crystal & symmetry & case & theory & remark & result \\
\hline
orthorhombic HfPdSi & Pnma & p-type transport & r2SCAN with spin–orbit coupling & The undoped crystal's own electrons and holes change the coefficient by 10 μV/K or more up to 10²⁰ per cm³ at 300 K, up to 10²¹ at 600 K and up to 10²¹ at 900 K, and the second set's often at heavier doping and lower temperature too. Those values, of which some even have their sign reversed, hang on the overlap, and on giving electrons and holes the same relaxation time. HSE06 gives these bands no gap & thermoelectric power (TEP) at 900 K with doping of 1e+18 per cubic centimetre -13 μV K⁻¹; thermoelectric power (TEP) at 900 K with doping of 1e+19 per cubic centimetre -12 μV K⁻¹; thermoelectric power (TEP) at 900 K with doping of 1e+20 per cubic centimetre -1 μV K⁻¹; thermoelectric power (TEP) at 900 K with doping of 1e+21 per cubic centimetre 61 μV K⁻¹ \\
monoclinic IrSbSe$_{4}$ & C2/m & p-type transport & r2SCAN with spin–orbit coupling & The undoped crystal's own electrons and holes change the coefficient by 10 μV/K or more up to 10¹⁸ per cm³ at 600 K and up to 10¹⁹ at 900 K, and the second set's often at heavier doping and lower temperature too. Those values hang on the gap, and on giving electrons and holes the same relaxation time. r2SCAN usually makes a gap too narrow. HSE06 gives these bands a gap of 0.95 eV & thermoelectric power (TEP) at 900 K with doping of 1e+18 per cubic centimetre 98 μV K⁻¹; thermoelectric power (TEP) at 900 K with doping of 1e+19 per cubic centimetre 310 μV K⁻¹; thermoelectric power (TEP) at 900 K with doping of 1e+20 per cubic centimetre 308 μV K⁻¹; thermoelectric power (TEP) at 900 K with doping of 1e+21 per cubic centimetre 156 μV K⁻¹ \\
Ba4AgSb3O12 & Im-3m & electrons & r2SCAN with spin–orbit coupling & The undoped crystal's own electrons and holes change the coefficient by 10 μV/K or more up to 10¹⁸ per cm³ at 600 K and up to 10¹⁹ at 900 K, and the second set's often at heavier doping and lower temperature too. Those values hang on the gap, and on giving electrons and holes the same relaxation time. r2SCAN usually makes a gap too narrow. HSE06 gives these bands a gap of 1.23 eV & thermoelectric power (TEP) at 900 K with doping of 1e+18 per cubic centimetre -194 μV K⁻¹; thermoelectric power (TEP) at 900 K with doping of 1e+19 per cubic centimetre -210 μV K⁻¹; thermoelectric power (TEP) at 900 K with doping of 1e+20 per cubic centimetre -106 μV K⁻¹ \\
monoclinic FO$_{4}$PTi & C2/c & p-type transport & HSE06 with spin–orbit coupling & - & thermoelectric power (TEP) at 900 K with doping of 1e+18 per cubic centimetre 856 μV K⁻¹; thermoelectric power (TEP) at 900 K with doping of 1e+19 per cubic centimetre 658 μV K⁻¹; thermoelectric power (TEP) at 900 K with doping of 1e+20 per cubic centimetre 459 μV K⁻¹; thermoelectric power (TEP) at 900 K with doping of 1e+21 per cubic centimetre 262 μV K⁻¹ \\